Computed values

At the r²SCAN on HSE06 geometries level, Y on Ge's site in α-quartz GeO2 (P3121) (charge +1, spin 1, about C1 symmetry, nucleus: Ge with 4 O at 1.72 to 1.81 Å, 4.04 Å from the atom with the most spin) (remark: a lower, rearranged state exists; the ground state is unsure) shows a ⁷³Ge quadrupolar coupling constant of -27.0 MHz and a Voronoi spin population of the atom of -0.010 electrons.